Computed values

DFT-HSE06 gives the (110) surface of Na2TiCl4 (space group Pbam) (ending in Na over Cl, from the bulk band edges) an electron affinity of 1.46 eV.
DFT-HSE06 predicts that pseudobrookite magnesium dititanate(100) surface (top layer MgTi2O5, then MgTi2O5, from the bulk band edges) has an electron affinity of 3.23 eV.
DFT-HSE06 predicts that the (021) surface of Ba2VN3 (space group Cmce) (ending in Ba over N, Ba, N, V, N and BaN2, from the bulk band edges) has an electron affinity of 0.12 eV.
DFT-HSE06 predicts that the (10-11) surface plane of rhombohedral La6IrO12 (lanthanum iridium oxide) (space group R-3) (top layer O, then LaO, from the bulk band edges) has an electron affinity of 3.71 eV.
DFT-HSE06 predicts that the (001) surface of Ba3NF3 (space group P21/m) (ending in F over Ba, from the bulk band edges) has an electron affinity of -0.01 eV.
DFT-HSE06 gives orthorhombic Zn5Te4S(010) surface (space group Imm2) (top layer Te, then Zn and ZnS, from the bulk band edges) an electron affinity of 3.60 eV.
DFT-HSE06 gives the (001) surface plane of orthorhombic Sr3GaP3 (strontium gallium phosphide) (space group Cmce) (top layer Sr, then 2 Sr, from the bulk band edges) an electron affinity of 2.20 eV.
DFT-HSE06 predicts that the (101) surface plane of tetragonal Ag2InGaTe4 (silver indium gallium telluride) (space group I-4) (top layer Ag, then Te and Ag, from the bulk band edges) has an electron affinity of 4.20 eV.
DFT-r2SCAN predicts that hexagonal iron(III) iodate(11-20) surface (space group P63) (top layer a half-occupied layer of Fe, then O, from the bulk band edges) has an electron affinity of 5.54 eV.
DFT-r2SCAN predicts that monoclinic SrCu(OH)4·H2O(100) surface (space group P2/c) (top layer H, then O and H, from the bulk band edges) has an electron affinity of 2.14 eV.
DFT-HSE06 predicts that the (001) surface of Bi3O2Se3 (space group I4/mmm) (ending in Se over Bi, from the bulk band edges) has an electron affinity of 4.43 eV.
DFT-r2SCAN predicts that cubic SnGeF6(100) surface (space group Fm-3m) (top layer F, then SnGeF4, from the bulk band edges) has an electron affinity of 3.95 eV.
DFT-r2SCAN gives the (010) surface plane of monoclinic YBiO4 (yttrium bismuth oxide) (space group P2/c) (top layer 2 O, then Y, from the bulk band edges) an electron affinity of 6.69 eV.
DFT-HSE06 gives the (001) surface of SrIn2Se4 (space group Fddd) (ending in half a plane of Se over 2 Sr, 2 Se, In, In, 4 Se, In, In, 2 Se, 2 Sr, 2 Se and In, from the bulk band edges) an electron affinity of 3.14 eV.
r²SCAN+U predicts that the (011) surface plane of triclinic LaNiO2(O2) (space group P-1) (top layer O, then O, from the bulk band edges) has an electron affinity of 5.38 eV.
DFT-HSE06 predicts that trigonal Rb3Er(PO4)2(0001) surface (space group P-3m1) (top layer a half-occupied layer of Rb, then O, from the bulk band edges) (remark: 4f levels left out) has an electron affinity of -0.60 eV.
DFT-r2SCAN predicts that the (01-12) surface plane of rhombohedral AuGaO2 (gold gallium oxide) (space group R-3m) (top layer O, then AuGa, from the bulk band edges) has an electron affinity of 4.81 eV.
r²SCAN+rVV10 gives orthorhombic stannous sulfate(001) surface (space group Pnma) (top layer 2 O, then Sn and S, from the bulk band edges) an electron affinity of 2.56 eV.
DFT-HSE06 predicts that tetragonal lutetium tantalate(101) surface (space group I41/a) (top layer O, then Lu, from the bulk band edges) has an electron affinity of 0.66 eV.
DFT-HSE06 gives monoclinic Cu2CdSiSeS3(010) surface (space group Cm) (top layer Cu, then S, from the bulk band edges) an electron affinity of 4.18 eV.
DFT-HSE06 gives double perovskite Ba2MnMoO6(110) surface (top layer 2 O, then Ba2MnMoO2, from the bulk band edges) an electron affinity of 3.28 eV.
DFT-HSE06 predicts that monoclinic bismuth tungstate(001) surface (space group C2/m) (top layer Bi, then O, from the bulk band edges) has an electron affinity of 2.89 eV.
DFT-r2SCAN predicts that the (112) surface of Rb2KScF6 (space group I4/m) (ending in 2 F over F, from the bulk band edges) has an electron affinity of 0.82 eV.
DFT-HSE06 gives the (0001) surface plane of hexagonal Ba2InAlO5 (barium indium aluminum oxide) (space group P63/mmc) (top layer a half-occupied layer of BaO, then Al, from the bulk band edges) an electron affinity of 1.60 eV.
Experiment gives Ta2O5 (phase not stated) an electron affinity of 3.2 eV. DFT-r2SCAN predicts that orthorhombic tantala(110) surface (space group Pbam) (top layer O, then O and Ta, from the bulk band edges) has an electron affinity of 4.10 eV.
DFT-r2SCAN predicts that the (0001) surface plane of rhombohedral MgIrF6 (magnesium iridium fluoride) (space group R-3) (top layer a half-occupied layer of Mg, then 3 F, from the bulk band edges) has an electron affinity of 7.51 eV.
DFT-HSE06 gives fresnoite-type Rb2V3O8(100) surface (top layer O, then Rb, from the bulk band edges) an electron affinity of 3.10 eV.
DFT-HSE06 gives the (10-10) surface of Na6MnO4 (space group P63mc) (ending in Na over 2 Na, from the bulk band edges) an electron affinity of 0.27 eV.
DFT-HSE06 predicts that the (100) surface of Ca2Mn3O8 (space group C2/m) (ending in Ca over 4 O, from the bulk band edges) has an electron affinity of 0.61 eV.
r²SCAN+U+rVV10 predicts that α-CoC2O4·2H2O(001) surface (top layer 2 O, then CH2, pattern: 1 of 2 that end so, from the bulk band edges) has an electron affinity of 4.70 eV.
DFT-r2SCAN gives the (10-12) surface plane of trigonal AgZnScF6 (silver zinc scandium fluoride) (space group P-31c) (top layer 2 F, then 2 F and ZnSc, from the bulk band edges) an electron affinity of 3.76 eV.
r²SCAN+U predicts that calcite-type iron borate(10-11) surface (space group R-3c) (top layer a half-occupied layer of Fe, then O, from the bulk band edges) has an electron affinity of 5.40 eV.